## RuAl(110)/Pca2_1-Hf0.5Zr0.5O2(001)/RuAl(110) heterostructure under short-circuit boundary conditions, 8 cation planes thick, ordered alloy, CsCl-type RuAl strained to fit the film, abrupt single-domain model, polarization counted from cubic fluorite, with 1/2 H added for each outermost cation at its top interface, polarized away from the top interface, at the interface that the polarization points toward
r2SCAN+rVV10 results
remark: not checked against measurements; the film reconstructed here
vertical distance between the outermost film cations and the electrode's surface plane: 2.43 Å
vertical buckling in the electrode's terminating layer at the interface: 0.49 Å
Bader charge per unit area of the electrode half nearer the interface: 0.46 e/nm²
average Bader charge per O atom in the film's outermost O layer: -1.38 e
height of the film's outermost O atom relative to its last cation plane: 0.92 Å

## cubic diamond (C), substitutional Mg impurity neighboring a substitutional O impurity (Mg_C–O_C), charge 0, spin 1, about Cs symmetry, nucleus: C with 4 C at 1.53 to 1.55 Å, 2.32 Å from the atom with the most spin, mean of 2 alike
r2SCAN on HSE06 geometries results
remark: the ground state is unsure; in a test radical the isotropic part was over 25% off the all-electron value
¹³C isotropic hyperfine parameter a_iso: 23.4 MHz
dipolar ¹³C hyperfine coupling constant T (A∥ = a_iso + 2T): 2.71 MHz

## gaseous TeO2Cl, name: chlorodioxotellurium
binary-encounter-Bethe (BEB) theory on G0W0 levels//ωB97X-D3(BJ) results
remark: not checked against measurements
electron energy at the ionization cross section maximum: 78 eV

## sapphire (Al2O3), Te atom occupying an O lattice site (Te_O), total magnetic moment 1 μB for q = +3 and 0 μB for q = +2, metastable configuration at q = +2
DD-r2SCAN results
remark: one charge is never the lowest (negative U)
(+2/+3) CTL above the VBM: 4.67 eV
(+2/+3) CTL below the CBM: 5.48 eV

## As substituting for Ga near the interface of Al2O3 with the cation-terminated In0.5Ga0.5As(001) surface, d = 6.5 Å from interface 1 on the In0.5Ga0.5As side, upper In0.5Ga0.5As (001) face with cation termination contacting Al2O3, 4×As coordination
HSE06 results
remark: one site in one model; this method missed its lab check
E(+1/0) − EV, with EV of In0.5Ga0.5As: 0.40 eV
(+1/0) charge transition level below the CBM of In0.5Ga0.5As: 0.12 eV
(+1/0) charge transition level above the VBM of amorphous Al2O3: 2.80 eV
(+1/0) charge transition level below the CBM of amorphous Al2O3: 2.64 eV

## ScAl [Pm-3m], Sb solute, Δμi ≤ 0 and vacancy E_f ≥ 0 as the only bounds on the rich limits, no limits from other compounds
r²SCAN results
remark: this method missed its lab check; may not be converged with the cell's size; this route is in doubt
equilibrium Ea for Sc-vacancy-assisted diffusion from the ground-state site, Sc-rich: 4.50 eV
activation energy for Sc-vacancy-mediated diffusion at equilibrium under Al-rich conditions, referenced to the most stable site: 1.55 eV

## amorphous In-Zn oxide (In:Zn = 5:1), O atom (bonded to 4 In; 3.75 Å from the defect) at interstitial H (charge +1; as a hydroxyl; nearest metals In at 2.4 Å, In at 2.6 Å, Zn at 2.8 Å, In at 2.8 Å and In at 2.8 Å)
r²SCAN results
remark: not checked against measurements; a learned potential made the glass; without the cell's charged background, about 0.2 eV higher per unit of positive charge; with the core hole its sign may differ
initial-state O 1s binding energy relative to the average for oxygen in the defect-free film: 0.23 eV
defect-induced initial-state shift in the O 1s binding energy of the same atom: 0.25 eV

## interstitial H in non-crystalline In-La oxide of metal ratio In:La = 5:1, mean over 4 sites with 2 In + 1 La around the site, Fermi level at the conduction band minimum, against ½H2
HSE06 results
remark: a learned potential made the glass; not checked against measurements
energy of formation at charge -1, taking only the hydride form for charge -1: 1.23 eV

## bare Ta(110) slab, Cl atom (in BCl2; bonded to B) of the adsorbed product of the step BCl3 → BCl2* + Cl*, at a coverage of 0.81/nm²
r2SCAN ΔSCF on r2SCAN+rVV10 geometries results
remark: its lab check passed, but had no case like this; the product may have lower forms
Cl 2p3/2 core-level binding energy (CLBE, Fermi-level reference, aligned to one measured peak): 199.06 eV

## w-GaN:In with In at 8.33% of cation sites, (0001) thin film, -2% epitaxial strain, one Ga44In4N48 SQS supercell, lowest unconstrained path found for ferroelectric switching of 48 f.u.
r2SCAN+rVV10 results
remark: not checked against measurements
polarization switching barrier: 129.8 meV per formula unit

## AlN, Ge atom occupying an Al lattice site neighboring the Al vacancy (Ge_Al–V_Al), charge 0, spin 1, about C1 symmetry, nucleus: N with 3 Al at 1.87 to 1.88 Å, with the most spin
PBEsol on HSE06 geometries results
isotropic part of the nitrogen-14 hyperfine tensor: 10.6 MHz
¹⁴N anisotropic hyperfine constant b (A∥ = a + 2b): 14.9 MHz
quadrupolar coupling constant CQ for nitrogen-14: 4.22 MHz
net spin within the atom's Voronoi cell: 0.662 electrons

## Y_Zr in a-Ru50Zr50, averaged over sites
r²SCAN results
remark: not checked against measurements; a learned potential made the glass; only 1 site gave a value; sites were chosen for an easy hop of the host's atom
binding energy to a neighboring Zr vacancy (positive = attractive): 0.35 eV